First-principles data

crystal & space group & functional & volume [A^3/atom] \\
\hline
TiSb$_{12}$O$_{20}$ & I23 & r2SCANh & 15.0 \\
LuTiSbO$_{6}$ & P312 & HSE & 12.2 \\